| compound | case | theory | remark | result |
|---|---|---|---|---|
| HCl-modified (2.8 nm⁻²) reconstructed a-SiO2 surface with free OH | recoil ejection of H from the surface, kick along the outward normal to the H atom and not to its ligands, which has 1 H-Cl bond to the surface or its ligands and lies 0.90 Å below the highest atom, 1.45 nm² cell at 0 K | r2SCAN+rVV10 on r2SCAN geometries | not checked against measurements; a learned potential made the glass | single-point removal energy of neutral H with no geometry optimization 4.68 eV |
| hydroxylated monoclinic HfO2(-111) surface (2.3 terminal OH/nm², 2.3 bridging OH/nm²) | surface O atom (bonded to Hf, and to V of the adsorbate; 0.1 Å above the adsorbate-free surface's top heavy atom) beside the adsorbed product of the step O-H* + VOCl3 → O-VOCl2* + HCl, at a coverage of 0.76/nm² | r2SCAN+rVV10 | the product may have lower forms | d_O-Hf 2.14 Å; surface–adsorbate O–V bond length 1.68 Å |